Q: What does r2SCAN+rVV10 give for C22H12N6NiS4 (P-1, triclinic)?
A: The [10−1]-direction electron mass is 1.3 m_e, the electron m* at 25° relative to [1−11] is 16 m_e and the electron m* at 16° relative to [110] is 19 m_e.

Task: estimate the r2SCAN+U result for CuCs4Ge2O7 (P-1, triclinic).
Answer: per-atom electron population of the occupied Cs(5p) states 5.9, normalized first moment of the occupied Cs 5p projected density of states about the VBM -7.51 eV, per-atom electron population of the occupied Cu(3d) states 9.2, normalized first moment of the occupied Cu 3d projected density of states about the VBM -3.52 eV, per-atom electron population of the occupied Ge(4s) states 0.5 and normalized first moment of the occupied Ge 4s projected density of states about the VBM -6.88 eV

Q: What does r2SCAN+rVV10 give for C22H17P (P2_1, monoclinic)?
A: The per-atom electron population of the occupied C(2p) states is 3.1, the normalized first moment of the occupied C 2p projected density of states about the VBM is -5.46 eV, the per-atom electron population of the occupied H(1s) states is 0.7, the normalized first moment of the occupied H 1s projected density of states about the VBM is -6.20 eV, the per-atom electron population of the occupied P(3p) states is 2.9 and the normalized first moment of the occupied P 3p projected density of states about the VBM is -3.46 eV.

Q: What does r2SCAN give for Mn2AgTl3Se6 (C2/m, monoclinic)?
A: The net magnetic moment μ is 0.55 Bohr magnetons per atom.

Task: estimate the r2SCAN result for WCrPt6 (P4/mmm).
Answer: ε1 at 633 nm 1.0 and imaginary relative permittivity (2nk) at 633 nm 30

Task: estimate the r2SCAN+rVV10 result for C6H16MgO8 (P2_1/c, monoclinic).
Answer: average Bader volume of Mg 4.6 Å³, average Bader volume of H 4.3 Å³, average Bader volume of C 7.3 Å³ and average Bader volume of O 16.8 Å³

Task: estimate the r2SCAN+rVV10 result for La8CSe4S3 (R-3m).
Answer: bare Drude plasma energy 2.65 eV, lowest bare plasma energy over all polarisations 2.54 eV, lowest plasmon energy 11.68 eV, Q_LSP (−ε′/ε″) at 633 nm 0.13, total solar absorptance of an opaque surface 53 % and fraction of daylight transmitted by a 10-nm-thick film 76 %

Task: estimate the r2SCAN result for Zn3PdCa2 (R-3m, rhombohedral).
Answer: shear modulus 29.8 GPa, modulus of elasticity 77.8 GPa, Poisson's ratio (μ) 0.30, mass density 5.54 g/cm³, bulk modulus −V(∂P/∂V) 66.1 GPa and elastic anisotropy (universal index) 0.39